Calculated properties

r2SCAN+rVV10 run on orthorhombic zinc germanium nitride finished: magnetization M = 0.00 μB/atom
r2SCAN run on Cr3Si-type trimolybdenum silicide, slab: large finished: DFT-r2SCAN adsorption energy of atomic oxygen = -1.64 eV
HSE06 run on BaAg2SiSe4 (Ama2) finished: calculated bandgap energy = 2.30 eV [experimental value: BaAg2SiSe4 (tetragonal, I-42m): band gap 1.83 eV]
r2SCAN run on Ba7Ta8O24 (I4/mmm) finished: G-modulus = 107 GPa, elastic modulus (E) = 273 GPa
r2SCAN run on Zr3Si2 (P4/mbm) finished: magnetization M = 0.00 μB/atom
optB86b-vdW run on bismuthyl nitrate (Cmme) finished: atomic volume = 13.8 Å3/atom
HSE06 run on lanthanum yttrium oxide (R-3) finished: calculated bandgap energy = 5.46 eV
r2SCAN run on Hf4Zr8C8S5 (Pm) finished: atomic volume = 15.1 Å3/atom
r2SCAN+rVV10 run on Na2La2Hg3 (I4/mmm) finished: mass density = 7.97 g/cc, energy above the lowest-energy combination of other phases = 37 meV per atom, E_coh = 2.25 eV atom⁻¹, DOS at EF = 0.55 per eV per atom
r2SCAN+rVV10 run on Na4Ag2SnCl8 (I4/mmm) finished: atomic volume = 23.1 Å3/atom
r2SCAN run on Ba2Ta2O7 (Fd-3m) finished: bulk modulus K = 168 GPa
r2SCAN run on BaGaThTaN3 (Cmcm) finished: mass density = 8.85 g/cc, energy above the lowest-energy combination of other phases = -23 meV per atom, E_coh = 6.12 eV atom⁻¹, DOS at EF = 0.23 per eV per atom
r2SCAN run on In3AlS6 (R3) finished: magnetization M = 0.00 μB/atom
r2SCAN+U run on YNi2Ge2 (I4/mmm) finished: bulk modulus K = 129 GPa
r2SCAN run on Mg15PdHf16N32 (I-4m2), (001) facet finished: γ_surf = 1.29 J/m^2
r2SCAN run on Ti13Sn8N7 (R-3m), (0001) facet finished: γ_surf = 0.32 J/m^2